Calculated properties

[DFT (PBEsol)] (2×1)-reconstructed Si(100) surface with each dimer capped by one OH and one H and all OH on the same side of the row, band of the Si-O stretch of OH bonded to Si (mixed with the bend of OH bonded to Si; one mode per cell) at the reacting site after the step O-H* + HfCl4 → O-HfCl3* + HCl, 1.2 nm² cell (remark: the product may have lower forms): harmonic wavenumber = 782 cm-1
[RPBE at r²SCAN's lattice] wurtzite GaN (space group No. 186), pair made of Be in an interstitial position and substitutional Mg on the Ga site, charge +1, Cs symmetry, local vibrational mode: the 2nd highest of 8: harmonic wavenumber = 810 cm-1
[DFT (PBEsol)] OH-terminated α-cristobalite SiO2(101) with 4.9 single Si-OH groups per nm², band of the bend of OH bonded to Hf and Si (one mode per cell) at the reacting site before the step O-HfCl3* + Me2NNH2 → O-HfCl2(NHNMe2)* + HCl (earlier: HfCl4 binds at O-H and loses Cl as HCl), 1.6 nm² cell (remark: such values missed their lab check in r2SCAN+rVV10): harmonic wavenumber = 1152 cm-1
[rev-vdW-DF2] HfO2(-111) (monoclinic, hydroxylated, terminal OH 2.3/nm², bridging OH 2.3/nm²), band of the bend of OH bonded to two Hf (the lower in wavenumber of 2 such; one mode per cell) at the reacting site before the step O-H* + Ru(EtCp)(dmpd) → O-Ru(EtCp)* + Hdmpd (dmpd = 2,4-dimethylpentadienyl), 1.3 nm² cell (remark: such values missed their lab check in r2SCAN+rVV10): harmonic wavenumber = 947 cm-1
[r²SCAN+rVV10] β-phase Si3N4 (0001) surface with areal densities of 6.0 NH2/nm² and 6.0 NH/nm², band of the rock of CH3 bonded to C (mixed with the rock of CH3 bonded to N; the higher in wavenumber of 2 such; one mode per cell) at the reacting site after the step N-H* + Hf(NEtMe)4 → N-Hf(NEtMe)3* + HNEtMe, 1.5 nm² cell (remark: such values missed their lab check in r2SCAN+rVV10; the product may have lower forms): harmonic wavenumber = 1084 cm-1
[rev-vdW-DF2] p(2×2)-O on Ru(0001) at a quarter monolayer in hcp hollows, band of the symmetric Ru-O stretch of O bonded to In and three Ru (mixed with the O-In stretch of In bonded to two C and O; one mode per cell) at the reacting site after the step InMe3 → InMe2* + Me*, 1.0 nm² cell (remark: such values missed their lab check in r2SCAN+rVV10; the product may have lower forms): harmonic wavenumber = 540 cm-1
[HSE06 at r²SCAN's lattice] theta-Al2O3, pair made of a missing Al atom and substitutional N on the O site, charge +4, at a 3-fold site of O, Cs symmetry, local vibrational mode: the 2nd highest of 3 (remark: its lab check passed, but had no case like this; the structure may be metastable in r2SCAN): harmonic wavenumber (100-site cell, one k-point) = 1501 cm-1
[r²SCAN+rVV10] a-InGaZnO4 surface at a coverage of 6.9 OH/nm², band of the rock of SiH2 bonded to N and O (one mode per cell) at the reacting site before the step O-SiH2(NEt2)* + H2O → O-SiH2(OH)* + HNEt2 (earlier: SiH2(NEt2)2 binds at O-H and loses NEt2 as HNEt2), 1.2 nm² cell (remark: such values missed their lab check in r2SCAN+rVV10; one small patch, and a learned potential made the glass): harmonic wavenumber = 709 cm-1
[rev-vdW-DF2] clean Mo(110), band of the twist of CH2 bonded to C and three Mo (mixed with the twist of CH2 bonded to C and two Mo; one mode per cell) at the reacting site after the step Et* → CH2=CH2* + H* (earlier: Et is adsorbed alone), 1.1 nm² cell (remark: such values missed their lab check in r2SCAN+rVV10; the product may have lower forms): harmonic wavenumber = 841 cm-1
[rev-vdW-DF2] clean Ir(111), band of the C-H stretch of CH bonded to two C and Ru (the lower in wavenumber of 2 such; one mode per cell) at the reacting site after the step Ru(EtCp)2 → C14H17Ru* + H* (Ru(EtCp)2 dissociates at a C-H bond of an ethyl's CH3), 1.0 nm² cell (remark: such values missed their lab check in r2SCAN+rVV10; the product may have lower forms): harmonic wavenumber = 3084 cm-1
[r²SCAN+rVV10] bare Rh(111), gain peak (mostly the C-O stretch of CO bonded to Ni) in the infrared difference spectrum (after less before, reacting groups only, field normal to the surface, 20 cm-1 line width) of the step Ni(CO)4 → Ni(CO)3* + CO*, 1.0 nm² cell (remark: such values missed their lab check in r2SCAN+rVV10; the product may have lower forms): harmonic wavenumber = 2151 cm-1
[r2SCAN meta-GGA] 4H-CSi, pair made of F in an interstitial position and substitutional Mg on the Si site, 4H polytype, charge 0, Cs symmetry, local vibrational mode: the 3rd highest of 6, in a phonon gap (remark: its lab check passed, but had no case like this): harmonic wavenumber = 710 cm-1, harmonic wavenumber (²⁶Mg in place of ²⁴Mg at the defect's Mg) = 707 cm-1